{"compound": "3C-silicon carbide", "system": "Fe dopant on a Si site, 3C polytype, charge +1, spin 1/2, about D2d symmetry, nucleus: Si with 4 C at 1.88 to 1.89 Å, 5.34 Å from the atom with the most spin, mean of 4 alike", "method": "r²SCAN on HSE06 geometries", "remark": "the ground state is unsure; may be spin-contaminated; the isotropic part lacks core polarization", "isotropic hyperfine constant a(²⁹Si) [MHz]": -1.27, "anisotropic ²⁹Si hyperfine constant b (A∥ = a + 2b) [MHz]": -0.10}